Calculated properties

AuCuSn2 in P-3m1 (+1.2% uniaxial strain along [0001]) was studied in PET-OMat-S (machine-learned potential), where its energy relative to the unstrained structure equals 1.010 meV per atom and its σ (uniaxial, tension positive) equals 0.936 GPa.

Within r2SCAN+rVV10, W2SSe3 in P3m1 (+1.5% uniaxial strain along [1-100]) is found to have an energy relative to the unstrained structure of 2.735 meV per atom and a σ (uniaxial, tension positive) of 2.946 GPa.

berthierite (FeSb2S4) in Pnma (+1.2% biaxial strain in the (001) plane) was studied in r2SCAN, where its energy relative to the unstrained structure equals 1.999 meV per atom and its half-trace of the in-plane stress tensor (compression negative) equals 1.311 GPa.

Within PBE, B2NP in R3m (+3% biaxial strain in the (0001) plane) is found to have an energy relative to the unstrained structure of 23.38 meV per atom and a half-trace of the in-plane stress tensor (compression negative) of 13.45 GPa.

Within bond-order (force field), cubic gallium arsenide (+1.5% uniaxial strain along [110]) is found to have an energy relative to the unstrained structure of 1.694 meV per atom and a σ (uniaxial, tension positive) of 1.596 GPa.

Within rSCAN, cubic potassium tantalate (+2% biaxial strain in the (001) plane) is found to have an energy relative to the unstrained structure of 14.81 meV per atom and a half-trace of the in-plane stress tensor (compression negative) of 9.257 GPa.

Zn17La2 in R-3m (+1.5% uniaxial strain along [1-100]) was studied in PET-OMat-S (machine-learned potential), where its energy relative to the unstrained structure equals 1.239 meV per atom and its σ (uniaxial, tension positive) equals 1.533 GPa.

Ga2YLaO6 in R32 (-1% uniaxial strain along [0001]) was studied in PBEsol, where its energy relative to the unstrained structure equals 0.968 meV per atom and its σ (uniaxial, tension positive) equals -2.535 GPa.

monoclinic ZrO2 in P21/c (-1% uniaxial strain along [001]) was studied in PBEsol, where its energy relative to the unstrained structure equals 0.685 meV per atom and its σ (uniaxial, tension positive) equals -1.567 GPa.

In3GaP3As in R3m (+2% biaxial strain in the (0001) plane, other dimensions held) was studied in GFN1-xTB (tight binding), where its energy relative to the unstrained structure equals 8.937 meV per atom and its half-trace of the in-plane stress tensor (compression negative) equals 2.667 GPa.

TiSi2O6 in C222 (-1% biaxial strain in the (001) plane) was studied in rigid-ion Morse (force field), where its energy relative to the unstrained structure equals 1.156 meV per atom and its half-trace of the in-plane stress tensor (compression negative) equals -1.195 GPa.

Within SevenNet-0 (machine-learned potential), Zn3Mg4O7 in R-3m (+3% uniaxial strain along [1-100], other dimensions held) is found to have an energy relative to the unstrained structure of 7.023 meV per atom and a σ (uniaxial, tension positive) of 7.525 GPa.

Within PBE, SnZrS2Se2 in C2 (-1.5% uniaxial strain along [010]) is found to have an energy relative to the unstrained structure of 0.181 meV per atom and a σ (uniaxial, tension positive) of -0.128 GPa.

Within rev-vdW-DF2, SnGe3Se3Te in Pm (-3% biaxial strain in the (001) plane) (remark: doubtful) is found to have an energy relative to the unstrained structure of 10.42 meV per atom.

Bi2Mg2Sr in P-3m1 (+2.4% uniaxial strain along [11-20]) was studied in LAK, where its energy relative to the unstrained structure equals 3.143 meV per atom and its σ (uniaxial, tension positive) equals 1.285 GPa.

CdZnO2 in P3m1 (+0.5% biaxial strain in the (0001) plane) was studied in r2SCAN (remark: doubtful: it includes the strain energy of another functional's geometry), where its energy relative to the unstrained structure equals 2.697 meV per atom.

Within MACE-MPA-0+D3(BJ) (machine-learned potential), Li2TaNbO6 in R-3 (+3% uniaxial strain along [0001]) is found to have an energy relative to the unstrained structure of 5.916 meV per atom and a σ (uniaxial, tension positive) of 5.974 GPa.

MgCd2ZnO4 in Pm (+3.6% biaxial strain in the (001) plane) was studied in PBEsol, where its energy relative to the unstrained structure equals 11.00 meV per atom and its half-trace of the in-plane stress tensor (compression negative) equals 3.819 GPa.

Within CHGNet 0.3.0 (machine-learned potential), Si3Ge2Sn in P3m1 (+1% uniaxial strain along [0001], other dimensions held) is found to have an energy relative to the unstrained structure of 0.532 meV per atom and a σ (uniaxial, tension positive) of 0.717 GPa.

Within PET-OMat-S (machine-learned potential), FeNi3B2 in Fmm2 (+3% uniaxial strain along [010]) (remark: not the ground state) is found to have an energy relative to the unstrained structure of 6.706 meV per atom and a σ (uniaxial, tension positive) of 7.848 GPa.

Within PBEsol, Si3C2Ge in Imm2 (-1.6% uniaxial strain along [100]) (remark: doubtful) is found to have an energy relative to the unstrained structure of 0.892 meV per atom.

Within SevenNet-0 (machine-learned potential), CoRuV2Si2 in R-3m (-1.5% biaxial strain in the (0001) plane) is found to have an energy relative to the unstrained structure of 3.054 meV per atom and a half-trace of the in-plane stress tensor (compression negative) of -1.920 GPa.

Mo3WS4Se4 in P3m1 (+2.4% biaxial strain in the (0001) plane, other dimensions held) was studied in PBE+D3(BJ), where its energy relative to the unstrained structure equals 15.86 meV per atom and its half-trace of the in-plane stress tensor (compression negative) equals 5.635 GPa.

SnPbTe2 in Pmma (+1% biaxial strain in the (001) plane) was studied in optB88-vdW, where its energy relative to the unstrained structure equals 1.316 meV per atom and its half-trace of the in-plane stress tensor (compression negative) equals 0.614 GPa.